| Crystal | Space group | Case | Theory | Remark | Result |
|---|---|---|---|---|---|
| MoTiSe$_{4}$ | #187 | As$_\text{Se}$ center (next to 3 Mo), 1 in 16 | PBE+D3(BJ) | - | energy of substitution 1.39 eV |
| ordered Si$_{0.5}$Sn$_{0.5}$ | #156 | Bi$_\text{Sn}$ center (next to 4 Sn), 1 in 12 | DFT-PBEsol | - | electronic DOS in a window of about ±0.4 eV centered on the Fermi energy 0.229 states/eV per atom |
| ordered In$_{0.6}$Al$_{0.4}$P$_{0.6}$As$_{0.4}$(11$\bar{2}$0) | #160 | 8.2 Å film | DFT-PBEsol | - | CBM depth below vacuum 4.08 eV |
| ordered Ta$_{0.5}$Nb$_{0.5}$C(10$\bar{1}$0) | #166 | 4.6 Å film | vdW-DF-cx | doubtful: it includes the strain energy of another functional's geometry | surface formation energy 4.03 J/m^2 |